* orthorhombic Mg2Ni2Ta2O9 (space group Pbcn, no. 60): r2SCAN+U bulk modulus B 167 GPa
* rhombohedral Ba4CoTa2NbO12 (space group R-3m, no. 166): r2SCAN bulk modulus B 151 GPa
* orthorhombic Si2O3Se (space group Ima2, no. 46): r2SCAN bulk modulus B 26 GPa
* monoclinic Ca2FeScO6 (space group P2_1/c, no. 14): r2SCAN+U bulk modulus B 166 GPa
* monoclinic Mg2V2O7 (space group C2/m, no. 12): r2SCAN bulk modulus B 114 GPa
* hexagonal Fe6GeTe3 (space group P6_3/m, no. 176): r2SCAN bulk modulus B 58 GPa
* hexagonal La2CuAl3 (space group P6/mmm, no. 191): r2SCAN bulk modulus B 62 GPa
* cubic CoScTe (space group F-43m, no. 216): r2SCAN bulk modulus B 121 GPa
* rhombohedral Mo3IrPtB3 (space group R3m, no. 160): r2SCAN bulk modulus B 247 GPa
* Bi4AuMo2ReO16 (space group P1): r2SCAN bulk modulus B 31 GPa
* Mn5Ga2N (space group Cmmm): r2SCAN bulk modulus B 99 GPa
* triclinic BiAsO3 (space group P-1, no. 2): r2SCAN bulk modulus B 34 GPa